Calculated properties

PBEsol+D3(BJ) predicts that Rb2S3 (rubidium trisulfide) (space group Cmc21, orthorhombic) has a calculated Eg of 1.22 eV.
SCAN predicts that AsAl2BN4 (space group Cm, monoclinic) (under 4 GPa pressure) has an electron effective mass of 1.11 mₑ.
PET-OMat-S (machine-learned potential) predicts that Sn3Ge2Pb (space group Imm2) has a formation enthalpy of 0.10 eV/atom.
DFT (r2SCAN) predicts that Sr2ZrNbO6 (space group P4/mmm, tetragonal) has a density of states N(E) averaged over approximately EF ± 0.2 eV of 0.234 states/eV per atom.